HSE06 ΔSCF on r2SCAN+rVV10 geometries gives an O atom (in ClMoO2; bonded to Mo, and to Ti of the surface) of the adsorbed product of the step MoO2Cl2 → MoO2Cl* + Cl* on pristine anatase TiO2(101) (θ = 0.86 nm⁻²) (remark: its lab check passed, but had no case like this; the product may have lower forms) an EB(O 1s) (adsorbate-free surface E_vac = 0, calibrated to one experimental line) of 536.59 eV and an O 1s CLS relative to the substrate component of 0.95 eV.
CCSD(T)//ωB97X-D3(BJ) predicts that the gas-phase ion-pair formation e⁻ + SnH3(SiMe3) → SnH3⁻ + SiMe3⁺ + e⁻ (remark: not checked against measurements) has a thermochemical threshold Eth(0 K) of 7.34 eV.
ωB97M-V//ωB97X-D3(BJ) predicts that the gas-phase insertion SiH3CH3 + SiH2 → CH3SiH2SiH3 has an Eckart κ(T) for the highest transition state at T = 100 °C of 1, an Eckart κ(T) for the highest transition state at T = 200 °C of 1, an Eckart κ(T) for the highest transition state at T = 300 °C of 1 and an Eckart κ(T) for the highest transition state at T = 400 °C of 1.
rev-vdW-DF2 predicts that an ordered monolayer of the phosphonic acid C4H11O3P (R-PO(OH)2 → RPO3H* + ½ H2, R = butyl) on bare Ag(111) (3.97 molecules per nm², 2 per cell) (remark: not checked against measurements) has a reaction energy per molecule relative to the uncoated surface and gas-phase molecules (negative = favorable) of -1.39 eV, a grafting energy per unit area from the vapour onto the ungrafted surface (negative = favourable) of -5.5 eV/nm² and a bare-substrate work function of 4.80 eV.
RPBE//r2SCAN+rVV10 predicts that the reaction O-H* + SiMe3(OMe) → O-SiMe2(OMe)* + CH4 (first ligand exchange) on hydroxylated α-cristobalite SiO2(101) with 4.9 single silanols per nm² (1.63 nm² simulation cell) (remark: not checked against measurements) has an energy of adsorption before reaction, with negative values for bound states of 0.01 eV, a reaction energy after desorption of the gaseous product, relative to the separated reactants of -1.27 eV, a ΔE_rxn from the separated reactants to the adsorbed products, prior to desorption of -1.08 eV and an E_des of the gaseous product of -0.18 eV.
ωB97X-D3(BJ) predicts that gaseous InMe(iPr) (name: isopropyl(methyl)indium) has a shortest In–C bond length (central atom to ligand) of 2.189 Å, a maximum centre-to-ligand In–C distance of 2.217 Å and an angle subtended at In by two C atoms of 114 deg.
PBEsol on r2SCAN+rVV10 geometries gives Y in place of Hf at the 180° domain wall on (110) in polar orthorhombic (Pca21) Hf0.5Zr0.5O2 (with the tetragonal pattern reversed and the polar layers in register, cations ordered in planes that alternate along c, charge -1, defect at (0, 0, 0) of the non-polar parent's cell, one defect per 74 Å² of wall, wall moving with oxygen crossing the cation plane) (remark: not checked against measurements; depends on the cell's width) a domain-wall motion barrier without the defect, for the same wall area of 0.256 eV.
r2SCAN+rVV10 predicts that the reaction Si-OH + HF → Si-F + H2O of one molecule with one Si-OH bond in amorphous SiO2 with one OH group to six Si (modelled as Si36O75H6) (at the bond with the lowest transition state found) (remark: barely checked against measurements; the glass is a bond-switching model; probably about 0.2 eV too low, to judge by coupled cluster on molecules) has an ETS − E(lowest state of the molecule beside the bond) of 0.93 eV.
r2SCAN+rVV10 predicts that a surface Ir atom (bonded to 9 Ir, and to O of the adsorbate; 1.2 Å below the adsorbate-free surface's top heavy atom; one of 2 alike) beside intact adsorbed CF3COOH on Ir(111) with one fcc-bound O atom per four top-layer Ir atoms (2×2 periodicity) (θ = 0.98 nm⁻²) (remark: at best metastable, as a reacted form is lower; a bond of the surface opens) has an Ir-Ir bond length (min) of 2.67 Å, an upper end of the Ir–Ir bond-length range of 2.76 Å and an Ir–O(ads) bond length of 2.02 Å.
ωB97M-V without VV10//ωB97X-D3(BJ) gives gaseous CuCp(CO) (name: carbonyl(cyclopentadienyl)copper) (remark: not checked against measurements) an isotropic static electronic polarizability of 14.1 Å^3.
LAK + Boltzmann transport gives fcc Rh(100) surface covered by a thin Rh2O3 layer quenched from the melt (43 atoms/nm² layer, averaged over 2 samples, 116 Å² surface cell) (remark: the same calculation in r2SCAN missed its lab check; a learned potential made the layer) a degree of diffuse electron scattering, 1 - p (0 when purely specular) of 0.879 and a Δρ·d per surface, thick-film limit of 5.80 μΩ cm nm.
HSE06 (relaxed in HSE06) gives an interstitial H2 molecule in amorphous In-Ga-Zn oxide (In:Ga:Zn = 4:2:3) (mean over sites beside voids) (remark: a learned potential made the glass; not checked against measurements) a lowest single-hop barrier for H2 dissociation into a metal-bound H and a hydroxyl in charge state 0 of 0.45 eV and a lowest activation barrier ΔE‡ for single-step H2 migration (charge 0) of 1.46 eV.
r2SCAN+rVV10 predicts that SiMeCl3 adsorbed on bare Rh(111) (intact molecule, surface coverage 1.01 nm^-2) (remark: at best metastable, as a reacted form is lower in r2SCAN+rVV10) has a Q_Bader(adsorbate), net of 0.03 e and an adsorption-induced work function change of -0.87 eV.
r2SCAN+rVV10 predicts that the reaction Sn (second layer) + Si (top layer) → Sn (top layer) + Si (second layer) (direct exchange between the top two layers; the two bonded atoms swap places directly, with no adatom or vacancy to help) on strained Si(001)-2x1:H (−1.5% in-plane, negative for compression) (2.29 nm² simulation cell) (remark: not checked against measurements) has an activation energy barrier (Ea) of 3.03 eV and a reverse activation energy of 3.04 eV.
PBEsol (partly with r2SCAN force constants) + T-matrix and Boltzmann transport gives Y on Si's site in 4H-SiC [P63mc] (4H polytype, quasi-cubic (k) Si site, charge -1, no free-carrier scattering, 1e20 defects/cm³, averaged over directions) (remark: the same calculation in r2SCAN missed its lab check on dopants that give free carriers; the defect's scattering is probably a little low; from a small supercell, whose images affect the defect strongly) a lattice contribution to the thermal conductivity at 200 K of 221 W/mK, a lattice contribution to the thermal conductivity at 400 K of 115 W/mK and a lattice contribution to the thermal conductivity at 600 K of 81.2 W/mK.
LAK on r2SCAN geometries predicts that an H atom (nearest O at 0.974 and 2.12 Å; its O has Zn at 2.06 Å (which has 4 O), Zn at 2.08 Å (5 O), In at 2.23 Å (7 O)) at an O vacancy holding two H (charge +1; as one H on metal and a hydroxyl; the missing O was bonded to 1 In and 2 Ga; nearest metals Ga at 2.0 Å, Ga at 2.2 Å, In at 2.3 Å, Zn at 2.9 Å and Zn at 3.0 Å) in non-crystalline InGaZnO4 (remark: not checked against measurements; a learned potential made the glass; it may ionize in a larger cell; this form is never the stable one in HSE06) has an A_iso(¹H) of -13.7 MHz, a ¹H hyperfine interaction along the principal axis of weakest coupling of 16.3 MHz, an intermediate-magnitude principal value of the ¹H hyperfine tensor of -27.1 MHz and an A_max(¹H) (hyperfine principal value of largest magnitude) of -30.4 MHz.
CCSD(T)//ωB97X-D3(BJ) predicts that the gas-phase ion-pair formation e⁻ + SbH3 → SbH2⁺ + H⁻ + e⁻ (remark: not checked against measurements) has a thermochemical threshold Eth(0 K) of 10.65 eV.
ωB97X-D3(BJ) gives gaseous YCl2⁺ (singlet, cation of: yttrium dichloride) a Hirshfeld charge on Y of 1.31 e and a Hirshfeld charge on each Cl atom of -0.15 e.
DD-PBE0 + transition-state theory with r2SCAN prefactors predicts that an O vacancy holding two H in amorphous Ga2O3 (site average) (remark: a learned potential made the glass; not checked against measurements) has a log10 rate constant (s⁻¹) at 100 °C for M–H → M′–H transfer over the lowest barrier, q = 0 of 1.2, a log10 rate constant (s⁻¹) at 250 °C for M–H → M′–H transfer over the lowest barrier, q = 0 of 4.6 and a log10 rate constant (s⁻¹) at 400 °C for M–H → M′–H transfer over the lowest barrier, q = 0 of 6.4.
r2SCAN on HSE06 geometries gives As on N's site next to a vacancy of Ga in wurtzite GaN [P63mc] (charge -2, spin 1/2, about Cs symmetry, nucleus: N with 3 Ga at 1.87 to 1.88 Å, 2.77 Å from the atom with the most spin, mean of 3 alike) (remark: in a test radical the isotropic part was over 25% off the all-electron value) an isotropic hyperfine parameter A_iso of ¹⁴N of 24.3 MHz and an axial part b of the ¹⁴N hyperfine interaction (A∥ = a_iso + 2b) of 6.22 MHz.
ωB97X-D3(BJ) predicts that gaseous Ni(NH2)2 (name: diamidonickel) has a Hirshfeld charge on Ni of 0.41 e, a Hirshfeld q(NH2) per ligand of -0.20 e, a Hirshfeld spin density on Ni of 1.60 and a Hirshfeld spin on each NH2 group of 0.20.
r²SCAN gives an In atom (with a share of the trapped electrons; neighbours O at 2.20, 2.24, 2.27 and 2.33 Å; nearest metal Zn at 2.77 Å; 1.72 Å from the defect) at an O vacancy (charge 0; the missing O was bonded to 2 In and 2 Zn; nearest metals Zn at 1.7 Å, In at 1.7 Å, In at 2.3 Å, Zn at 3.0 Å and Ga at 3.5 Å) in amorphous phase of In-Ga-Zn-O with 1:1:2 cation stoichiometry (remark: such values missed their lab check, which had only other elements; a learned potential made the glass; the structure isn't a minimum in HSE06; the sign means little, as η is near 1) a C_Q(¹¹⁵In) of 198 MHz and a quadrupole asymmetry parameter η of 0.84.
ωB97M-V/SMD//B3LYP-D4 predicts that the Si(GeH3)F2-GeH3 + H2O2 reaction in water (Si–Ge bond oxidation, cluster model of SiGe) (microsolvated by 3 additional H2O, c(etchant) = 1 mol/L, oxidation in multiple steps) (remark: this method missed its lab check; ωB97M-V's barriers for Ge and SiGe are far above those from measured etch rates) has a contribution of the gas-phase electronic energy to Δ‡G at T = 25 °C of 10.0 kJ mol⁻¹, a continuum solvation contribution to ΔG‡ at 25 °C of 8.5 kJ mol⁻¹, a zero-point correction to the Gibbs free energy barrier at 25 °C of -0.2 kJ mol⁻¹, a thermal enthalpy term ΔH‡_therm of the Gibbs energy of activation at 25 °C of -3.1 kJ mol⁻¹ and a -TΔS term in the Gibbs free energy barrier at 25 °C of 61.1 kJ mol⁻¹.
scalar-relativistic r2SCAN gives a free pair of neutral magnesium and tellurium atoms (zero of energy at infinitely separated atoms, lowest electronic state obtained) (remark: not checked against measurements) a potential energy of interaction with the atoms 0.6 Å apart of 698.8 eV, a potential energy of interaction with the atoms 0.7 Å apart of 434.9 eV, a potential energy of interaction with the atoms 0.8 Å apart of 269.6 eV, a potential energy of interaction with the atoms 0.9 Å apart of 167.2 eV, a potential energy of interaction with the atoms 1 Å apart of 106.1 eV and a potential energy of interaction with the atoms 1.1 Å apart of 69.27 eV.